Simulation summary

Task: estimate the GGA-PBE result for LiZrFe4Co6 (P4/mmm).
Answer: atomic volume 12 Å3/atom

Q: What does r²SCAN+rVV10 give for HfAsTe (Immm)?
A: The atomic volume is 22 Å3/atom.

Task: estimate the r²SCAN result for YNpN2 (P4/nmm) (remark: the magnetic order is undecided).
Answer: net magnetic moment μ 0.9 μB per atom

Q: What does PBE0 give for Mg5B6O14 (P-1)?
A: The calculated electronic band gap is 7.7 eV.

Q: What does GGA-PBE give for HfBe3B2 (P6/mmm)?
A: The ρ is 6.94 g/cm^3, the energy relative to competing phases is 349 meV/atom, the cohesion energy is 5.17 eV/atom and the density of states at the Fermi energy is 0.28 per eV per atom.

Task: estimate the r²SCAN result for Be2B2O5 (I-42m).
Answer: net magnetic moment μ 0.0 μB per atom

Q: What does r²SCAN+rVV10 give for AmTe (americium monotelluride) (Fm-3m)?
A: The largest atomic magnetic moment is 6.62 μB, the net magnetization is 1.23 T, the magnitude of the spin polarization at the Fermi level is 82 % and the energetic preference for ferromagnetism over the lowest-lying alternative ordering is 45 meV per magnetic atom.

Q: What does r²SCAN give for antifluorite lithium telluride?
A: The formation enthalpy is -1.2 eV/atom.
When it is measured, the formation enthalpy is -85 kcal/mol (298 K).